When SnGeSi6 (Pm) is calculated with DFT (LDA) (remark: doubtful: it includes the strain energy of another functional's geometry), the mixing energy relative to SnSi3 and GeSi3 in the P2/m structure is 2.675 meV per atom.